DFT results

At the r2SCAN meta-GGA level, the twin boundary on (120) in MnP-type NiSi shows a radius of the largest interstitial hole, to the nearest nucleus of 2.08 Å.
At the r2SCAN meta-GGA level, the asymmetric 35.4° grain boundary (1 -4 1)/(-11 -4 5) (Σ27) in bcc Ta shows a radius of the largest interstitial hole, to the nearest nucleus of 2.10 Å.
At the r2SCAN meta-GGA level, the Σ31 (651)[-111] symmetric tilt grain boundary in CsCl-type RuAl shows a radius of the largest interstitial hole, to the nearest nucleus of 2.10 Å.
According to r2SCAN meta-GGA, the twin boundary on (11-21) in WC-type TaN has a radius of the largest interstitial hole, to the nearest nucleus of 1.85 Å.
According to r2SCAN meta-GGA, the Σ11 (441)/(-2-25)[1-10] asymmetric tilt grain boundary in CsCl-type RhAl has a radius of the largest interstitial hole, to the nearest nucleus of 2.07 Å.
At the r2SCAN meta-GGA level, the (21-31) twin boundary in WC-type WC shows a radius of the largest interstitial hole, to the nearest nucleus of 2.11 Å.
According to r2SCAN meta-GGA, the Σ17 (410)[001] symmetric tilt grain boundary in CsCl-type NiAl has a radius of the largest interstitial hole, to the nearest nucleus of 2.19 Å.
According to r2SCAN meta-GGA, the Σ39 (752)[-111] symmetric tilt grain boundary in fcc Ir has a radius of the largest interstitial hole, to the nearest nucleus of 2.31 Å.
At the r2SCAN meta-GGA level, the Σ7 (111) twist grain boundary in fcc Ag shows a radius of the largest interstitial hole, to the nearest nucleus of 2.06 Å.
According to r2SCAN meta-GGA, the asymmetric 48.9° grain boundary (1 -4 0)/(-10 -2 7) (Σ51) in L12 Al3Li has a radius of the largest interstitial hole, to the nearest nucleus of 2.29 Å.
At the r2SCAN meta-GGA level, the asymmetric 50.1° grain boundary (2 -3 0)/(-2 8 -7) (Σ39) in fcc Rh shows a radius of the largest interstitial hole, to the nearest nucleus of 2.24 Å.
At the r2SCAN meta-GGA level, the Σ17 (410) symmetric tilt CSL boundary about the [001] axis in fcc Cu shows a radius of the largest interstitial hole, to the nearest nucleus of 2.03 Å.